DFT results

DFT (r2SCAN) gives interstitial H in amorphous In-Ga-Zn oxide (In:Ga:Zn = 1:3:2) (remark: a learned potential made the glass; the activation energy is too high, to judge by measurements) a standard deviation over samples of the long-range migration barrier from the deepest site, charge +1 of 0.14 eV.
hybrid DFT (HSE06) gives interstitial H in a non-crystalline In-Sn-Zn mixed oxide (In:Sn:Zn = 3:1:2 by moles of metal) (remark: a learned potential made the glass; the activation energy is too high, to judge by measurements on In-Ga-Zn oxides) a standard deviation over samples of the long-range migration barrier from the deepest site, charge +1 of 0.09 eV.
DD-PBE0 predicts that interstitial H in a non-crystalline In-Ga-Zn mixed oxide (In:Ga:Zn = 3:1:2 by moles of metal) (remark: a learned potential made the glass; the activation energy is too high, to judge by measurements) has a standard deviation over samples of the long-range migration barrier from the deepest site, charge +1 of 0.15 eV.
DD-PBE0 predicts that O vacancy in amorphous In–Ga–Zn–O with a cation ratio In:Ga:Zn of 1:1:2 (remark: a learned potential made the glass; not checked against measurements) has a standard deviation over samples of the long-range migration barrier from the deepest site, charge +2 of 0.16 eV.
HISS predicts that V_O in amorphous In-Zn-O (In:Zn = 1:1 at. ratio) (remark: a learned potential made the glass; not checked against measurements) has a standard deviation over samples of the long-range migration barrier from the deepest site, charge +2 of 0.17 eV.
HISS predicts that interstitial H in non-crystalline In-Sn oxide of metal ratio In:Sn = 5:1 (remark: a learned potential made the glass; the activation energy is too high, to judge by measurements on In-Ga-Zn oxides) has a standard deviation over samples of the long-range migration barrier from the deepest site, charge +1 of 0.10 eV.